Calculated properties

Formula & Space group & Method & Result \\
\hline
W2Co & Fmmm & LDA (VWN) & electronic DOS in a window of about ±0.2 eV centered on the Fermi energy 0.602 states/eV per atom; average Fermi velocity 4.500 10⁵ m/s \\
Ag$_2$GeSe$_2$Te & #44 & HSE06 & formation energy -0.24 eV atom⁻¹ \\